First-principles data

silicon (100) surface in the 2×1 reconstruction with one fluorine atom bonded to each dimer atom, F atom (bonded to Si of the surface; one of 2 alike) of reacted XeF2 (split into Xe (with no bond to the surface) and 2 × F (on Si)), θ = 0.85 nm⁻² by r2SCAN on r2SCAN+rVV10 geometries (remark: other products may be lower) -> ground-state q_Bader(F) -0.83 e, final-state Bader charge of F, including the core-hole charge -0.03 e, extra electrons in the adsorbate's Bader volumes with the core hole relative to the ground state (overestimate of charge transfer) 0.18, spread of the F 1s initial-state shifts across like atoms (highest minus lowest) 0.23 eV
amorphous Al2O3 surface with OH at an areal density of 7.2 nm⁻², F atom (bonded to Si; F-Si 1.63 Å) of intact adsorbed SiF4, θ = 0.90 nm⁻² by r2SCAN on r2SCAN+rVV10 geometries (remark: one small patch, and a learned potential made the glass; the surface is metastable, as it has a lower form; a bond of the surface opens) -> ground-state q_Bader(F) -0.84 e, final-state Bader charge of F, including the core-hole charge 0.00 e, extra electrons in the adsorbate's Bader volumes with the core hole relative to the ground state (overestimate of charge transfer) 0.10
bare (111)-oriented rhodium surface, F atom (bonded to 3 Rh of the surface; one of 2 alike) of reacted XeF2 (split into Xe (on Rh) and 2 × F (on Rh)), θ = 1.01 nm⁻² by r2SCAN on r2SCAN+rVV10 geometries (remark: other products may be lower) -> ground-state q_Bader(F) -0.65 e, final-state Bader charge of F, including the core-hole charge -0.05 e, extra electrons in the adsorbate's Bader volumes with the core hole relative to the ground state (overestimate of charge transfer) 0.44
amorphous HfO2 surface with OH at an areal density of 6.7 nm⁻², F atom (bonded to C; one of 5 alike) of intact adsorbed hexafluoroacetylacetone (enol), θ = 0.84 nm⁻² by r2SCAN on r2SCAN+rVV10 geometries (remark: one small patch, and a learned potential made the glass; at best metastable, as a reacted form is lower; a bond of the surface opens) -> ground-state q_Bader(F) -0.67 e, final-state Bader charge of F, including the core-hole charge 0.06 e, extra electrons in the adsorbate's Bader volumes with the core hole relative to the ground state (overestimate of charge transfer) 0.12, spread of the F 1s initial-state shifts across like atoms (highest minus lowest) 0.55 eV